DFT results

Formula	System	Theory	Remark	Orders of magnitude by which uptake on Mo(110) is faster than on SiO2 at 150 °C	Orders of magnitude by which uptake on Mo(110) is faster than on SiO2 at 250 °C	Orders of magnitude by which uptake on Mo(110) is faster than on SiO2 at 350 °C
clean Mo(110) compared with amorphous SiO2 with an OH density of 4.1 nm⁻²	initial uptake of Mo(CO)6 after the inhibitor pyrrole (100 Pa; a full layer wherever it stays), partial pressure of the precursor: 10 Pa	transition-state theory on r²SCAN+rVV10 (no better than guessing on published processes)	this method missed its lab check on sticking probabilities; first steps on ideal surfaces, not a film's selectivity; one patch of a glass that a learned potential made; the slab has a lower form; this approach missed its lab check on selectivity; uptake on Mo(110) may be too low; uptake on SiO2 is rough	-2.0	-2.2	-2.4